First-principles data

- NbRh3Zn2 in Cmmm: DFT-r2SCAN colour CIELAB (L*) 76, colour CIELAB (a*) -1, colour CIELAB (b*) -3, colour CIELAB (C*) 3
- LiPuO4 in P21/c: DFT-r2SCAN nearest neighbours (Pu–O) 1.81 Å, nearest neighbours (Li–O) 2.01 Å
- MgZrTi2C in P4/mmm, #123: DFT-r2SCAN plasma frequency 1.75 eV, rms Fermi velocity 2.48 ×10⁵ m/s, resistivity times mean free path 44.8 ×10⁻¹⁶ Ω m², lowest plasma frequency 1.67 eV, highest plasma frequency 1.91 eV, resistivity times mean free path along best axis 39.7 ×10⁻¹⁶ Ω m²
- Na2Cu2TiTe4 in C2/m, #12: r2SCAN+rVV10 electrons per atom (filled shells, Te 5p) 4.8, band centre from the Fermi level (filled shells, Te 5p) -3.16 eV
- Ca6N3IF2 in P-3m1: r2SCAN + spin-orbit coupling valence spin splitting 0.00 meV, valence spin splitting coefficient α 0.00 eV Å, conduction spin splitting 0.00 meV, conduction spin splitting coefficient α 0.00 eV Å
- La5SbSe4 in I4/mmm: r2SCAN+rVV10 band centre from the Fermi level (filled shells, Sb 5p) -2.54 eV, electrons per atom (filled shells, Se 4p) 4.5, band centre from the Fermi level (filled shells, Se 4p) -4.39 eV
- Sr5Sb3O in I4/mcm, 121Sb Mössbauer spectrum: r2SCAN+rVV10 mean isomer shift against InSb 1.03 mm/s
- Fe6Zn2Ga in C2/m, #12: DFT-r2SCAN mean Bader basin volume (Fe) 12.2 Å³, mean Bader basin volume (Zn) 12.4 Å³, mean Bader basin volume (Ga) 13.5 Å³
- SrPt2In2 in C2/m, #12: DFT-r2SCAN unscreened plasma energy of free electrons 4.47 eV, least unscreened plasma energy over polarisations 2.96 eV, lowest plasmon 10.50 eV, plasmonic quality −ε1/ε2 at 633 nm 0.60, sunlight absorbed by an opaque piece 35 %, daylight through a 10 nm film 33 %
- Ru2NiSi in P4/mmm, #123: DFT-r2SCAN resistivity times mean free path along worst axis 10.6 ×10⁻¹⁶ Ω m²
- Ni3Pt in Pmmn: DFT-r2SCAN volume 12 Å³/atom
- MnAl2Si in P63/mmc, #194: DFT-r2SCAN wavelength (dip in reflectance) 540 nm, reflectance (dip in reflectance) 37 %
- GaTeI in P21/c, #14: r2SCAN+rVV10 band centre from the valence band top (filled shells, Te 5p) -2.17 eV, electrons per atom (filled shells, I 5p) 5.2, band centre from the valence band top (filled shells, I 5p) -1.58 eV
- Na3Sc2V3O12 in Ia-3d: DFT-r2SCAN mean Bader basin volume (Na) 8.4 Å³, mean Bader basin volume (Sc) 8.3 Å³, mean Bader basin volume (V) 7.4 Å³, mean Bader basin volume (O) 15.4 Å³
- YSc2NiCu2Al3 in Amm2, #38: DFT-r2SCAN interband ε2 (0.5 eV) 69, interband ε2 (0.75 eV) 33, interband ε2 (1 eV) 25, interband ε2 (1.25 eV) 18, interband ε2 (1.5 eV) 18, interband ε2 (2 eV) 17
- Y4AsPSe2 in P2/m, #10: DFT-r2SCAN elastic constant (C46) 21.5 GPa